Computed values

PET-OMat-S (machine-learned potential) run on GeSiN2O (space group Cm), -2% uniaxial strain along [100] finished: strain energy Es = 2.487 meV/atom, uniaxial normal stress (compression negative) = -3.251 GPa
PBE run on tetragonal Pt5SiTl (space group P4/mmm, no. 123) finished: density of states within about 0.2 eV of the Fermi energy = 0.455 states/eV per atom
LDA run on trigonal SSeV (space group P3m1, no. 156) (remark: doubtful) finished: magnetic moment = 0.00 Bohr magnetons per atom
RPBE run on orthorhombic IrO4Rh (space group Pmn21, no. 31), +2.25% uniaxial strain along [100], other dimensions held finished: density of states within about 0.4 eV of the Fermi energy = 0.528 states/eV per atom
PBE run on tetragonal Ge2OTeZr2 (space group P4mm, no. 99) finished: lowest optical phonon frequency at Γ (imaginary shown as negative) = -191.1 1/cm
rev-vdW-DF2 run on trigonal GeS3Se3Sn2 (space group P3m1, no. 156) finished: mass density = 5.035 g/cc, average nearest-neighbor distance = 2.614 Å, a = 3.697 Å, unit-cell parameter c = 17.92 Å, average Ge-site bond length (6 nearest neighbors) = 2.610 Å
PET-OMat-S+D3(BJ) (machine-learned potential) run on rhombohedral Hf3N8Si3 (space group R-3m, no. 166) finished: Hill-averaged shear modulus GH = 79.45 GPa, Hill-averaged Young's modulus = 213.9 GPa, C11 = 342.7 GPa, C12 = 175.2 GPa, C13 = 151.2 GPa, C33 = 457.3 GPa
SCAN run on monoclinic ordered CdS0.5Se0.5 (space group Cm, no. 8) finished: directional harmonic mean hole mass ⟨1/mh*⟩⁻¹ = 0.344 mₑ